First-principles data

formula, case, functional, remark, result
FSG dielectric (SiOF) with [F] = 7 at.% (Si36F8O68), "one N2 molecule, bottleneck of one cell, ring = 11 Si + 11 O, d(bottleneck center–nearest atom) = 2.09 Å in the unperturbed host, guest–host d_min = 2.66 Å for N···O", PBE0-D3(BJ) on r2SCAN+rVV10 geometries, not checked against measurements; the glass is a bond-switching model, "barrier to permeation (highest point of the easiest path through the glass, relative to the free gas) 0.62 eV; barrier to diffusion (highest point of the easiest path through the glass, relative to the lowest site) 0.86 eV"
H12Si108 model of a-Si:H with 10% H, "one NO molecule, closest guest–host pair O···H at 2.09 Å, in one cell's bottleneck centred 1.35 Å from the nearest atom of the glass without the guest", r2SCAN on r2SCAN+rVV10 geometries, "not checked against measurements; a learned potential made the glass; the search can miss sites where the gas takes an electron or reacts; for the intact gas, which may also react with the glass; the gas reacts beyond the saddle", "barrier to permeation (highest point of the easiest path through the glass, relative to the free gas) 1.45 eV; barrier to diffusion (highest point of the easiest path through the glass, relative to the lowest site) 1.34 eV"
threefold-coordinated (sp²) amorphous BN, "one N2 molecule, at one cell's bottleneck, in a ring of 8 B and 8 N atoms, centred 2.1 Å from the nearest atom of the undisturbed glass, closest contact N to B 1.97 Å", r2SCAN+rVV10, "not checked against measurements; the glass is a bond-switching model; for the intact gas, which may also react with the glass", "barrier to permeation (highest point of the easiest path through the glass, relative to the free gas) 1.60 eV; barrier to diffusion (highest point of the easiest path through the glass, relative to the lowest site) 1.56 eV; zero-point correction to the barrier to permeation 0.06 eV"
"amorphous SiO2 of ordinary density, built by bond switching", "one Ar atom, at one cell's bottleneck, in a ring of 7 Si and 7 O atoms, centred 2.33 Å from the nearest atom of the undisturbed glass, closest contact Ar to O 2.58 Å", rev-vdW-DF2 on r2SCAN+rVV10 geometries, the same calculation in r2SCAN+rVV10 missed its lab check on average over such films; the glass is a bond-switching model, "barrier to permeation (highest point of the easiest path through the glass, relative to the free gas) 0.94 eV; barrier to diffusion (highest point of the easiest path through the glass, relative to the lowest site) 1.15 eV"
amorphous InGaZnO4, one He atom, PBE0-D3(BJ) on r2SCAN+rVV10 geometries, not checked against measurements; a learned potential made the glass; in some cells the energy may include a settling of the glass, "barrier to permeation (highest point of the easiest path through the glass, relative to the free gas, median over 5 cells) 1.49 eV; barrier to diffusion (highest point of the easiest path through the glass, relative to the lowest site, median over 5 cells) 1.18 eV"
vitreous Si4O5N2, "one He atom, at one cell's limiting aperture, a ring window of 6 Si, 1 N and 5 O atoms, centered 2.13 Å from the closest atom of the undeformed glass, nearest contact He–O 2.27 Å", PBE0-D3(BJ) on r2SCAN+rVV10 geometries, not checked against measurements; a learned potential made the glass, "barrier to permeation (highest point of the easiest path through the glass, relative to the free gas) 0.38 eV; barrier to diffusion (highest point of the easiest path through the glass, relative to the lowest site) 0.43 eV"
C96H54 model of a-C:H at 36 at% H, "one Kr atom, at the bottleneck of one cell, 17-membered C ring, centered 1.51 Å from the nearest atom of the unperturbed glass, shortest contact Kr–H 2.21 Å", r2SCAN+rVV10, not checked against measurements; the glass is a bond-switching model, "barrier to permeation (highest point of the easiest path through the glass, relative to the free gas) 3.17 eV; barrier to diffusion (highest point of the easiest path through the glass, relative to the lowest site) 3.06 eV; zero-point correction to the barrier to permeation 0.02 eV"
amorphous silicon oxycarbide with 9% C and no H (modelled as Si42C10O64), "one CO molecule, at one cell's bottleneck, in a ring of 12 Si, 1 C and 11 O atoms, centred 2.84 Å from the nearest atom of the undisturbed glass, closest contact C to O 2.85 Å", r2SCAN on r2SCAN+rVV10 geometries, "not checked against measurements; the glass is a bond-switching model; for the intact gas, which may also react with the glass", "barrier to permeation (highest point of the easiest path through the glass, relative to the free gas) 0.05 eV; barrier to diffusion (highest point of the easiest path through the glass, relative to the lowest site) 0.15 eV"
Si27C18O45H54 model of porous organosilicate glass (SiCOH) with two methyls for every three silicon atoms, "one HCl molecule, at one supercell's bottleneck, with a closest H–H contact of 2.27 Å and its centre 2.37 Å from the nearest atom of the empty host", PBE0-D3(BJ) on r2SCAN+rVV10 geometries, not checked against measurements; the glass is a bond-switching model; a lower path may be missing, "barrier to permeation (highest point of the easiest path through the glass, relative to the free gas) -0.26 eV; barrier to diffusion (highest point of the easiest path through the glass, relative to the lowest site) 0.18 eV"
hydrogenated a-SiCN containing 39 atom % H (Si36N22C28H54 supercell), "one He atom, closest guest–host pair He···H at 2.24 Å, in one cell's bottleneck centred 2.11 Å from the nearest atom of the glass without the guest", r2SCAN+rVV10, not checked against measurements; the glass is a bond-switching model, "barrier to permeation (highest point of the easiest path through the glass, relative to the free gas) 0.05 eV; barrier to diffusion (highest point of the easiest path through the glass, relative to the lowest site) 0.08 eV; zero-point correction to the barrier to permeation 0.02 eV"
amorphous SiBCN with 8 at.% H (Si28B24N54C8H10 model), "one Ne atom, at one cell's limiting aperture, a ring window of 4 Si, 3 B and 7 N atoms, centered 1.85 Å from the closest atom of the undeformed glass, nearest contact Ne–N 2.25 Å", r2SCAN on r2SCAN+rVV10 geometries, not checked against measurements; the glass is a bond-switching model, "barrier to permeation (highest point of the easiest path through the glass, relative to the free gas) 1.73 eV; barrier to diffusion (highest point of the easiest path through the glass, relative to the lowest site) 1.78 eV"
hydrogenated a-SiCN containing 21 atom % H (Si46N32C26H28 supercell), one HCl molecule, r2SCAN on r2SCAN+rVV10 geometries, "not checked against measurements; the glass is a bond-switching model; for the intact gas, which may also react with the glass; may be too low, as a cell with no path isn't counted", "barrier to permeation (highest point of the easiest path through the glass, relative to the free gas, median from one cell) 1.13 eV"